Simulation summary

hydroxylated monoclinic HfO2(-111) surface (2.3 terminal OH/nm², 2.3 bridging OH/nm²), surface Hf atom (bonded to 6 O, and to N of the adsorbate; 1.8 Å below the adsorbate-free surface's top heavy atom; one of 2 alike) beside the adsorbed product of the step O-H* + Ga(NMe2)3 → O-Ga(NMe2)2* + HNMe2, coverage 0.76 per nm²
functional: HSE06 ΔSCF on r²SCAN+rVV10 geometries
remark: its lab check passed, but had no case like this; its calibration, in a metal, may not carry over; the product may have lower forms; less sure for a transition metal in a compound
Hf 4f7/2 binding energy (referenced to the vacuum level of the adsorbate-free surface, calibrated to one measured line): 21.42 eV